Simulation summary

compound, symmetry, system, theory, result
Cu1 Ni1 Te1, F-43m, -2% biaxial strain parallel to (001), DFT-LDA, lowest optical phonon at the zone centre (negative if imaginary) 114.1 cm⁻¹
Bi6 Cd4 O13, Amm2, -, r2SCAN meta-GGA, lowest optical phonon at the zone centre (negative if imaginary) 38.15 cm⁻¹; mean electronic relative permittivity 5.598; long-wavelength refractive index (mean over directions) 2.366
Cd1 F6 Tl2 Zn1, P4/mmm, +2.4% biaxial strain parallel to (001), r2SCAN meta-GGA, lowest optical phonon at the zone centre (negative if imaginary) -44.30 cm⁻¹; mean electronic relative permittivity 3.102; long-wavelength refractive index (mean over directions) 1.761; birefringence (extraordinary less ordinary index) 0.013
ordered Sc0.5Al0.5N, Cm, in the ScGaN2 lattice, HISS, lowest optical phonon at the zone centre (negative if imaginary) 166.0 cm⁻¹
As1 Ta1 Y1, I4/mmm, +1.5% biaxial strain parallel to (001), HSEsol, lowest optical phonon at the zone centre (negative if imaginary) 124.0 cm⁻¹
Cs1 Pb1 Sb1, P63mc, -, PET-MAD-S 1.6+D3(BJ) (machine-learned potential), lowest optical phonon at the zone centre (negative if imaginary) 29.67 cm⁻¹; mean lattice thermal conductivity at 300 K 1.253 W/(m K); lattice thermal conductivity across the c axis at 300 K 1.231 W/(m K); lattice thermal conductivity along the c axis at 300 K 1.297 W/(m K); mean lattice thermal conductivity at 300 K with a single isotope of each element 1.254 W/(m K)
2H-CuAlO2, P63/mmc, +1.6% biaxial strain in the (10-10) plane, HSEsol, lowest optical phonon at the zone centre (negative if imaginary) 79.68 cm⁻¹
ordered AlAs0.5Sb0.5, R3m, -, r2SCAN meta-GGA, lowest optical phonon at the zone centre (negative if imaginary) 47.49 cm⁻¹; mean lattice thermal conductivity at 300 K 36.59 W/(m K); lattice thermal conductivity across the c axis at 300 K 41.83 W/(m K); mean lattice thermal conductivity at 300 K with a single isotope of each element 37.21 W/(m K)